Calculated properties

With harmonic transition-state theory on optB88-vdW//rev-vdW-DF2, we obtain for the reaction CH2NH* → CH2N* + H* on Al-terminated Al3Ti(110) (remark: the same calculation in rev-vdW-DF2 missed its lab check on barriers) a log10 k_fwd (s⁻¹) at 200 °C of 6.4, a log10 k_fwd (s⁻¹) at 300 °C of 7.6, a log10 k_fwd (s⁻¹) at 400 °C of 8.5, a base-10 logarithm of the per-site reverse rate constant in s⁻¹ at 300 °C and unit coverages of 2.8 and a log10 of the reactive sticking probability at 300 °C of 0.0.